First-principles data

crystal & system & method & remark & minimum energy thermochemically required for the reaction at 0 K [eV] \\
\hline
gas-phase ion-pair formation e⁻ + InMe3(py) → InMe3⁻ + pyridine⁺ + e⁻ & py: pyridine & B2GP-PLYP-D3(BJ)//ωB97X-D3(BJ) & not checked against measurements & 9.71 \\
gas-phase dissociative electron attachment e⁻ + SiCl3(OtBu) → SiCl3⁻ + OtBu & - & PBE0-D3(BJ)//ωB97X-D3(BJ) & not checked against measurements & 2.02 \\